DFT results

* TaCu8 (I4/mmm, tetragonal): r²SCAN density of states within about 0.2 eV of the Fermi level 0.548 states/eV per atom
* Mg2PN3 (Cmce, orthorhombic): DSH calculated smallest direct gap 5.183 eV
* MgZn5S4Te2 (R3, rhombohedral): evGW0@r2SCAN onset of strong absorption (10 per μm) 4.381 eV, reflectance at 589 nm 17.44 %, refractive index at 589 nm 2.434, extinction coefficient at 589 nm 0.000, refractive index at 193 nm 2.983, extinction coefficient at 193 nm 1.628
* ordered LiGaS1.5Te0.5 (C2, monoclinic): RS-DDH calculated band gap 3.76 eV